[TASK] interstitial O near the interface of amorphous Hf0.5Zr0.5O2 on amorphous SiO2, 4.0 Å into the amorphous Hf0.5Zr0.5O2 from interface 1, bonded to 3 Hf + 1 O at charge +2, bonded to 1 Hf + 1 Si at charge -2 (remark: one site in one model; one charge is only metastable; the glass itself may hold the carrier; includes a wider rearrangement of the stack; the defect moves or rebonds away from this site; not converged with the cell's size; the same calculation in HSE06 missed its lab check): Fermi level above the amorphous Hf0.5Zr0.5O2 VBM at which charge states +2 and +1 have equal formation energy = -0.10 eV, Fermi level above the amorphous Hf0.5Zr0.5O2 VBM at which charge states +2 and 0 have equal formation energy = -0.43 eV, Fermi level above the amorphous Hf0.5Zr0.5O2 VBM at which charge states +1 and 0 have equal formation energy = -0.76 eV